Computed values

In3Bi3Se3S5 [P1]; DFT (PBEsol); formation energy: -0.38 eV/atom
SrPdIn4 [Cmcm]; BLYP (remark: doubtful: it includes the strain energy of another functional's geometry); formation energy: -0.39 eV/atom
A15 Cr3Pt; DFT (r2SCAN) (remark: doubtful: it includes the strain energy of another functional's geometry); formation energy: 0.22 eV/atom
Mg4Co3IrSn4 [I-42m]; DFT (PBEsol); formation energy: -0.19 eV/atom
CdHgOSe [Pca2_1, orthorhombic]; DFT (PBEsol); formation energy: -0.53 eV/atom
Pb2HgSnSe4 [P2/m]; PET-MAD-S 1.6 (machine-learned potential); formation energy: -0.47 eV/atom
BaTiPt [P4/nmm]; DFT (PBEsol); formation energy: -0.57 eV/atom
LiH3SO [C2/m, monoclinic]; PBEsol+D3 (remark: doubtful: it includes the strain energy of another functional's geometry); formation energy: -0.95 eV/atom
CoMoAs2 [P6_3/mmc, hexagonal]; r²SCAN+rVV10 (remark: doubtful: it includes the strain energy of another functional's geometry); formation energy: -0.28 eV/atom
Ta3Ge2 [P4/mbm, tetragonal]; r²SCAN+SOC; formation energy: -0.33 eV/atom
Ba2SnPb3Te6 [Cm]; PET-MAD-S 1.6 (machine-learned potential); formation energy: -0.99 eV/atom
TlAlPo2 [I4/mcm, tetragonal]; DFT (PBEsol); formation energy: -0.23 eV/atom